DFT results

substitutional N at the O site in amorphous InGaZnO4 by HISS (remark: a learned potential made the glass; not checked against measurements, and a related check on crystals missed; a single hole may be bound too weakly) => σ[ε(+1/0)], site-to-site 0.43 eV, σ[ε(0/-1)], site-to-site 0.34 eV, std. dev. among sites of the +1/0 transition energy level w.r.t. the VBM 0.45 eV, std. dev. among sites of the 0/-1 transition energy level w.r.t. the VBM 0.35 eV